First-principles data

## Pd5SnTe2 in I4/mmm, sheet, 2 layers
rev-vdW-DF2 results
work function: 4.53 eV

## CoPt8 in I4/mmm, (100) face, 16.5 Å film
vdW-DF2 results
work function: 5.61 eV

## ordered MgIn0.75Ga0.25 in P4/mmm, (110) face, 11.3 Å film
r²SCAN results
work function: 4.00 eV

## Pt3Ni in Pmmm, (110) face, 6.6 Å film
EV93 results
work function: 4.82 eV

## Zr8N2O3 in C2/m, (110) face, 5.5 Å film
vdW-DF-cx results
work function: 2.67 eV

## Ag4Zn in C2/m, (110) face, 10.2 Å film
HSE results
work function: 3.97 eV

## Ru2ZnAl3 in P4/mmm, (101) face, 11.7 Å film
r²SCAN-L results
work function: 3.85 eV

## Sr2CaMg3, (110) film, about 9 Å thick (on the ordered crystal's own axes)
EV93 results
work function: 2.69 eV

## LaPd2Au in Pmma, (001) surface, 20.5 Å film
vdW-DF results
work function: 3.42 eV

## 1T-CoSe2, sheet, 1 layer
rVV10 results
work function: 5.53 eV

## TiV2Mn in Immm, (100) face, 8.8 Å film
GGA-PBEsol results
work function: 3.69 eV

## TaPd2Zn in P4/mmm, (110) face, 6.0 Å film
r²SCAN results
work function: 4.39 eV

## Hf2ZrC3 in I4/mmm, (110) face, 4.6 Å film
GGA-PBEsol results
remark: doubtful
work function: 3.14 eV

## PtAu3 in Pmmm, (110) face, 11.6 Å film
HSE results
work function: 5.33 eV

## MnPt5 in Cmmm, (100) face, 7.7 Å film
LDA results
work function: 5.51 eV

## MnFe2Ga in Fm-3m, (110) surface, 4.0 Å film
GGA-PBEsol results
remark: not the ground state; doubtful: the run may have ended in a false, metastable or unconverged electronic or spin state
work function: 4.77 eV